Q: What does r²SCAN+U give for NiCoO3 [P-1]?
A: The hole mass along an axis tilted 24° from [111] is 1.9 m₀, the hole mass along an axis tilted 4° from [11−1] is 3.8 m₀ and the hole mass along an axis tilted 22° from [011] is 5.2 m₀.

Q: What does r2SCAN meta-GGA give for ScVO8Se2 [No. 14]?
A: The effective hole mass along the crystallographic c axis is 2.1 m₀, the effective mass of holes in the b direction is 11 m₀ and the hole effective mass along a* is 21 m₀.

Q: What does r2SCAN meta-GGA give for IrSr2Cs2O6 [No. 12]?
A: The effective hole mass along a direction 2° from the a axis is 2.6 m₀ and the hole effective mass at 2° from the c* axis is 26 m₀.

Task: estimate the r²SCAN+rVV10 result for PaHI6 [C2/m].
Answer: hole mass along an axis tilted 8° from [101] 0.75 m₀, effective mass of holes in the b direction 0.87 m₀ and hole mass along an axis tilted 7° from [10−1] 10 m₀

Q: What does r²SCAN+U give for Co2PbSbO6 [No. 146]?
A: The effective mass of holes in the a–b plane is 12 m₀ and the effective hole mass along the crystallographic c axis is 14 m₀.

Q: What does r²SCAN+rVV10 give for SnGa4Ba4Se12 [No. 114]?
A: The effective mass of holes in the a–b plane is 4.8 m₀ and the effective hole mass along the crystallographic c axis is 3.1 m₀.

Q: What does r2SCAN meta-GGA give for Rb2(NH3)2C2 [No. 12]?
A: The effective mass of holes in the b direction is 5.2 m₀.

Task: estimate the r²SCAN+rVV10 result for MgRb2Te2 [No. 72].
Answer: effective hole mass along the crystallographic c axis 1.0 m₀, effective mass of holes in the b direction 1.9 m₀ and effective mass of holes in the a direction 9.7 m₀

Q: What does r2SCAN meta-GGA give for CaCs3F7 [No. 8]?
A: The hole mass 10° off the bc-plane normal is 23 m₀ and the effective mass of holes in the b direction is 29 m₀.

Q: What does r²SCAN+rVV10 give for UBiRb2Te4 [No. 10]?
A: The effective mass of holes in the b direction is 1.6 m₀.

Q: What does r²SCAN+U give for CrAgLi2Cl6 [No. 146]?
A: The effective mass of holes in the a–b plane is 5.8 m₀ and the effective hole mass along the crystallographic c axis is 5.6 m₀.

Task: estimate the r²SCAN+U result for lithium titanium pyrophosphate [No. 4].
Answer: effective mass of holes in the a direction 14 m₀ and effective mass of holes in the b direction 19 m₀

Q: What does r²SCAN+U give for Li5Cr2V3O10 [P-1]?
A: The hole mass along an axis tilted 12° from [1−10] is 5.8 m₀, the hole mass along an axis tilted 25° from [11−1] is 20 m₀ and the hole eff. mass (14° from c) is 40 m₀.

Task: estimate the r2SCAN meta-GGA result for OsRhSrO6 [No. 149].
Answer: effective mass of holes in the a–b plane 15 m₀ and effective hole mass along the crystallographic c axis 8.0 m₀

Task: estimate the r²SCAN+rVV10 result for N4H14S2O8 [No. 2].
Answer: hole mass along an axis tilted 6° from [1−1−1] 5.1 m₀, hole mass along an axis tilted 19° from [1−11] 12 m₀ and hole mass along an axis tilted 13° from [110] 29 m₀

Task: estimate the r²SCAN+rVV10 result for C15H9I2N [P-1].
Answer: effective hole mass along a direction 3° from the a axis 1.3 m₀, hole mass along an axis tilted 7° from [01−1] 7.1 m₀ and hole mass along an axis tilted 18° from [111] 39 m₀